Computed values

HSE06 on r2SCAN geometries run on amorphous phase of InGaZnO₄ (270 K/ps quench), O atom (bonded to 3 Ga; 2.85 Å from the defect) at an O vacancy (charge 0; the missing O was bonded to 1 In, 1 Ga and 2 Zn; nearest metals Ga at 1.7 Å, In at 1.8 Å, Zn at 2.5 Å, Zn at 2.6 Å and Ga at 3.4 Å) (remark: such values missed their lab check; a learned potential made the glass) finished: C_Q(¹⁷O) = 4.97 MHz